Calculated properties

PBEsol predicts that Co substituting for Ni at the Σ7 (321)[-111] symmetric tilt grain boundary in CsCl-type NiAl (3.26 solute atoms per nm²) (remark: the functionals differ on the solute's moment) has a magnetic moment of the Co solute of 0.00 μB.